Q: What does transition-state theory on ωB97M-V//r²SCAN+rVV10 give for the etch step *HfCl3 + HF(g) → *HfCl3-F + H (on 1 O) (HF splitting its H-F bond) on chlorinated monoclinic HfO2(-111) (2.3 terminal + 6.9 bridging Cl nm⁻²) (1.31 nm² slab cell) (remark: not checked against measurements; includes the strain of a crowded layer)?
A: The log10 of the pseudo-first-order rate constant in s⁻¹ per free site, from the gas at 1 Torr and 25 °C is -11.2, the log10 of the pseudo-first-order rate constant in s⁻¹ per free site, from the gas at 1 Torr and 250 °C is -5.5, the log10 of the pseudo-first-order rate constant in s⁻¹ per free site, from the gas at 1 Torr and 600 °C is -2.4, the log10 of the unimolecular rate constant in s⁻¹ at 25 °C, adsorbed state to transition state is -6.7, the log10 of the unimolecular rate constant in s⁻¹ at 250 °C, adsorbed state to transition state is 1.2 and the log10 of the unimolecular rate constant in s⁻¹ at 600 °C, adsorbed state to transition state is 5.3.

Q: What does optB88-vdW//rev-vdW-DF2 give for the reaction POF3* → PF2O* + F* on Rh(111) (remark: not checked against measurements)?
A: The energy change of the surface reaction, each species adsorbed on its own is -0.60 eV.

Task: estimate the r2SCAN result for F(i) diffusion in tantalum [Im-3m] (path: the lowest for long-range travel) (remark: the same calculation in PBEsol missed its lab check).
Answer: lowest principal value of the migration dipole tensor, P_saddle − ⟨P_ground⟩ with the ground state averaged over its orientations (positive when it dilates the lattice) 0.8 eV, middle eigenvalue of ΔP = P_saddle − ⟨P_ground state⟩, with ⟨ ⟩ the average over orientations (positive for lattice expansion) 3.1 eV and max. principal value of the migration dipole tensor, transition state minus orientational average of the ground state (> 0 for expansion) 3.1 eV

Task: estimate the PBEsol on rescaled r²SCAN geometries (VASP) result for Be on Ag's site at the intrinsic stacking fault on (111) in Ag [Fm-3m] (relative to its site in the bulk) (remark: not checked against measurements).
Answer: segregation energy in a hexagonally stacked layer 1.2 Å from the fault centre -0.016 eV and site energy at 3.6 Å from the fault center (cubic stacking) -0.002 eV